First-principles data

Formula & Case & Functional & Remark & Result \\
\hline
amorphous Si3N4 with 4.3 NH2 and 4.3 NH per nm² & reaction NH2* + PhCOOH → C7H5O2* + NH3 (PhCOOH = benzoic acid), 1.16 nm² cell & optB88-vdW//r2SCAN+rVV10 & r2SCAN+rVV10 missed its lab check on barriers; its edge-sharing tetrahedra may be unusually reactive; one patch of a glass that a learned potential made; the slab has a lower form & activation barrier (from the adsorbed state) 0.86 eV; transition-state energy (relative to the separated reactants) -0.41 eV \\
Si(001)-(2×1), bare except at the reaction site & reaction CH2* → CH* + H* (decomposition of an adsorbed fragment; the group's H moves to a surface Si atom that is bonded to its site) bridging neighbouring atoms of two dimers in one row (Si and Si), 2.36 nm² simulation cell & HSE06-D3(BJ)//r2SCAN+rVV10 & r2SCAN+rVV10 missed its lab check on barriers; a state with two lone dangling bonds may have a lower, spin-polarized form & activation barrier 2.25 eV; reverse barrier 1.26 eV \\
H-covered Si(001)-2×1 & reaction Si3H8(g) + H* → SiH3* + Si2H6(g) (exchange with a surface group; the molecule's Si atom gives one of its own H atoms to the leaving group, and takes the surface's) at a surface Ge atom next to Si, 2.36 nm² cell & ωB97M-V//r2SCAN+rVV10 & not checked against measurements & activation barrier (from the adsorbed state) 1.84 eV; transition-state energy (relative to the separated reactants) 1.27 eV; reverse barrier (from the adsorbed products) 2.14 eV; overall barrier (largest rise from any state to a later one, desorption included) 1.84 eV \\
mixed OH- and H-terminated Ge(100)-(2×1), one of each on every dimer, OH all on one side of the dimer row & reaction O-H* + SiMe3(NMe2) → O-SiMe3* + HNMe2 (first ligand exchange), 1.28 nm² simulation cell & ωB97M-V//r2SCAN+rVV10 & r2SCAN+rVV10 missed its lab check on barriers & activation barrier (from the adsorbed state) 0.70 eV; transition-state energy (relative to the separated reactants) -0.09 eV; reverse barrier (from the adsorbed products) 1.20 eV; overall barrier (largest rise from any state to a later one, desorption included) 0.70 eV \\